rev-vdW-DF2 run on trigonal Sc2Ge2Te5 (No. 164) finished: cell parameter a = 4.167 Å, c = 17.08 Å
PBE run on orthorhombic VYSi2 (No. 26) finished: cell parameter a = 3.759 Å, lattice parameter b = 5.382 Å, c = 6.895 Å, density = 4.667 g cm⁻³, mean distance to the closest neighbouring atom = 2.537 Å, shortest interatomic distance = 2.380 Å
PBEsol run on rock-salt InN (Fm-3m) finished: cell parameter a = 4.653 Å, density = 8.493 g cm⁻³, mean distance to the closest neighbouring atom = 2.327 Å, shortest interatomic distance = 2.327 Å [experiment: InN (wurtzite, P63mc): density = 6.88 g/cm³ (300 K)]
PBEsol run on orthorhombic ditantalum boride (Ta2B) (No. 60) finished: cell parameter a = 5.101 Å, lattice parameter b = 6.082 Å, c = 5.625 Å, density = 14.19 g cm⁻³, mean distance to the closest neighbouring atom = 2.214 Å, shortest interatomic distance = 2.214 Å [experiment: Ta2B (tetragonal, I4/mcm): density = 15.21 g/cm³ (theoretical density)]
PBEsol run on orthorhombic hafnia (HfO2) (No. 29) finished: cell parameter a = 5.205 Å, lattice parameter b = 4.998 Å, c = 5.021 Å, density = 10.70 g cm⁻³, mean distance to the closest neighbouring atom = 2.054 Å, shortest interatomic distance = 2.026 Å [experiment: HfO2 (phase not stated): density = 10.108 g/cm³ (X-ray diffraction)]
PBE run on B2 CoAl (Pm-3m) finished: cell parameter a = 2.852 Å [experiment: a = 2.854 Å (β)]
PBEsol run on VPtNi (Pmmm) finished: cell parameter a = 2.656 Å, lattice parameter b = 3.591 Å, c = 7.969 Å, density = 13.31 g cm⁻³, mean distance to the closest neighbouring atom = 2.539 Å, shortest interatomic distance = 2.436 Å
PBE+D3(BJ) run on trigonal Mo2S3Se (No. 156), antimony atom occupying a sulfur lattice site (site 2 of 3), 16.7% Sb-doped finished: cell parameter a = 3.180 Å, c = 12.61 Å, avg. dopant–NN distance (3 neighbors) = 2.879 Å, relative change in volume per atom = 3.185 %
r²SCAN run on pyrite iridium oxide, phosphorus atom occupying an oxygen lattice site, 6.25% P-doped finished: cell parameter a = 4.966 Å, avg. dopant–NN distance (3 neighbors) = 2.047 Å, relative change in volume per atom = 3.749 %
PBEsol run on chalcopyrite copper gallium diselenide finished: cell parameter a = 5.575 Å, c = 11.08 Å, density = 5.617 g cm⁻³, mean distance to the closest neighbouring atom = 2.397 Å, shortest interatomic distance = 2.384 Å [experiment: a = 5.618, c = 11.01 Å (chalcopyrite, 298 K), density = 5.56 g/cm³ (chalcopyrite)]
PBE run on tetragonal MoWSi4 (No. 123) finished: cell parameter a = 3.226 Å, c = 7.877 Å, density = 7.945 g cm⁻³, mean distance to the closest neighbouring atom = 2.611 Å, shortest interatomic distance = 2.592 Å
r²SCAN run on MgCuO2 (P21/m), Ga substituting for Cu (site 2 of 2), 1 in 8 finished: cell parameter a = 7.432 Å, lattice parameter b = 2.872 Å, c = 7.496 Å, avg. dopant–NN distance (4 neighbors) = 1.941 Å, relative change in volume per atom = 0.595 %
r²SCAN run on hexagonal Bi3Th5 (No. 193) finished: cell parameter a = 9.576 Å, c = 6.494 Å
PBEsol run on SrSO3 (P21/m), V substituting for S, 1 in 6 finished: cell parameter a = 4.299 Å, lattice parameter b = 5.357 Å, c = 6.378 Å, avg. dopant–NN distance (3 neighbors) = 1.705 Å, relative change in volume per atom = 1.680 %
PBEsol run on hexagonal molybdenum mononitride (MoN) (No. 194), niobium atom occupying a molybdenum lattice site (site 1 of 2), -0.8% biaxial strain in the (0001) plane, 1/16 doping finished: cell parameter a = 2.809 Å, c = 11.38 Å, avg. dopant–NN distance (6 neighbors) = 2.141 Å, relative change in volume per atom = 0.206 %
r²SCAN+D3(BJ) run on trigonal SnTiS2Se2 (No. 156), chlorine atom occupying a sulfur lattice site (next to 3 Sn), 1-in-8 replacement finished: cell parameter a = 3.635 Å, c = 12.04 Å, avg. dopant–NN distance (3 neighbors) = 2.731 Å, relative change in volume per atom = 0.702 %